Computed values

Q: What does GGA-PBEsol give for an ordered alloy with Si substituting for 1 of 8 N atoms in aluminium nitride in P6_3mc (wurtzite structure, neutral Al8N7Si cell of symmetry P3m1, in shear on (10-10) along [-12-10], other stresses relaxed)?
A: The true (Cauchy) shear stress when sheared by 1.4% is 0.41 GPa, the true (Cauchy) shear stress when sheared by 3.5% is 1.23 GPa, the true (Cauchy) shear stress when sheared by 7% is 3.10 GPa, the true (Cauchy) shear stress when sheared by 10.5% is 5.12 GPa, the true (Cauchy) shear stress when sheared by 14% is 7.14 GPa and the true (Cauchy) shear stress when sheared by 17.5% is 8.77 GPa.

Task: estimate the RPBE result for an ordered alloy with As on 1 of 8 Si sites in Si in Fd-3m (neutral Si7As cell of symmetry P-43m, in shear on (111) along [11-2], other stresses relaxed).
Answer: true (Cauchy) shear stress when sheared by 1.4% 0.37 GPa, true (Cauchy) shear stress when sheared by 3.5% 0.82 GPa, true (Cauchy) shear stress when sheared by 7% 1.34 GPa, true (Cauchy) shear stress when sheared by 10.5% 1.95 GPa, true (Cauchy) shear stress when sheared by 14% 2.52 GPa and true (Cauchy) shear stress when sheared by 17.5% 3.20 GPa